Ga3AlN2P2 (Cmm2) | r²SCAN | a-axis length 7.017 Å | lattice parameter b 7.056 Å | unit cell dimension c 4.940 Å | ρ 4.428 g/cm^3 | mean distance to the closest neighbouring atom 2.073 Å | mean nearest-neighbour (NN) distance of phosphorus for a coordination number of 4 2.286 Å
ZrTiSe3Te (P3m1) | r2SCAN+rVV10 | a-axis length 3.729 Å | unit cell dimension c 12.60 Å | ρ 5.512 g/cm^3 | mean distance to the closest neighbouring atom 2.655 Å
Sn2Ge9Si (P3m1) | r²SCAN | a-axis length 4.109 Å | unit cell dimension c 20.16 Å | ρ 5.179 g/cm^3 | mean distance to the closest neighbouring atom 2.472 Å
Sn3S4Se2 (Cm) | r2SCAN+D3(BJ) | a-axis length 19.28 Å | lattice parameter b 3.717 Å | unit cell dimension c 6.059 Å | ρ 4.911 g/cm^3 | mean distance to the closest neighbouring atom 2.599 Å | conventional unit cell angle β 90.05 degrees
GaAl5SbAs5 (P3m1) | HSE06 | a-axis length 4.064 Å | unit cell dimension c 20.09 Å | ρ 4.050 g/cm^3 | mean distance to the closest neighbouring atom 2.481 Å | d_min(Ga–first shell) 2.473 Å | largest Ga–ligand distance in the first coordination shell 2.485 Å
W3Ag (Pm-3m) | r²SCAN | a-axis length 3.990 Å | ρ 17.23 g/cm^3 | mean distance to the closest neighbouring atom 2.822 Å
Mg3Zn2Se2Te3 (R3m) | GGA-PBEsol | a-axis length 4.296 Å | unit cell dimension c 53.33 Å | ρ 4.351 g/cm^3 | mean distance to the closest neighbouring atom 2.589 Å | d_min(Mg–first shell) 2.567 Å | largest Mg–ligand distance in the first coordination shell 2.785 Å
MgSiPAs (I212121) | r²SCAN | a-axis length 5.779 Å | lattice parameter b 5.854 Å | unit cell dimension c 10.44 Å | ρ 2.977 g/cm^3 | mean distance to the closest neighbouring atom 2.359 Å
KTlS (P21/m) | HSE06 | a-axis length 6.169 Å | lattice parameter b 4.572 Å | unit cell dimension c 7.559 Å | ρ 4.696 g/cm^3 | mean distance to the closest neighbouring atom 2.915 Å | conventional unit cell angle β 113.9 degrees
Y2TeSeF2 (C2/m), biaxially strained by -0.5% in the (010) plane | r²SCAN | a-axis length 18.86 Å | lattice parameter b 4.115 Å | unit cell dimension c 7.071 Å | ρ 5.159 g/cm^3 | mean distance to the closest neighbouring atom 2.630 Å | d_min(Y–first shell) 2.361 Å
YPdP (P63/mmc), +3% biaxial strain in the (0001) plane | r²SCAN | a-axis length 4.271 Å | unit cell dimension c 7.359 Å | ρ 6.465 g/cm^3 | mean distance to the closest neighbouring atom 2.669 Å | d_min(Pd–first shell) 2.466 Å | largest Pd–ligand distance in the first coordination shell 2.466 Å
ScNbSi (P4/nmm) | r²SCAN | a-axis length 3.898 Å | unit cell dimension c 7.343 Å | ρ 4.940 g/cm^3 | mean distance to the closest neighbouring atom 2.764 Å | mean nearest-neighbour (NN) distance of niobium for a coordination number of 8 2.741 Å
NiAgCu3 (Imm2), biaxially strained by +1.5% in the (001) plane | r²SCAN | a-axis length 2.744 Å | lattice parameter b 3.350 Å | unit cell dimension c 13.62 Å | ρ 9.473 g/cm^3 | mean distance to the closest neighbouring atom 2.510 Å | d_min(Ag–first shell) 2.662 Å
SnPt3Se8 (C2/m) | r2SCAN+D3(BJ) | a-axis length 23.15 Å | lattice parameter b 3.746 Å | unit cell dimension c 6.482 Å | ρ 8.208 g/cm^3 | mean distance to the closest neighbouring atom 2.531 Å | conventional unit cell angle β 106.0 degrees
half-Heusler NbIrGe (F-43m), +1.5% axial strain in the [111] direction | r²SCAN | a-axis length 6.001 Å | ρ 11.00 g/cm^3 | mean distance to the closest neighbouring atom 2.592 Å | d_min(Ge–first shell) 2.592 Å | largest Ge–ligand distance in the first coordination shell 2.618 Å | avg. transverse strain ε_T -0.425 %
CuGaI4 (C2) | HSE06 | a-axis length 9.248 Å | lattice parameter b 11.33 Å | unit cell dimension c 6.539 Å | ρ 4.395 g/cm^3 | mean distance to the closest neighbouring atom 2.587 Å | mean nearest-neighbour (NN) distance of gallium for a coordination number of 4 2.576 Å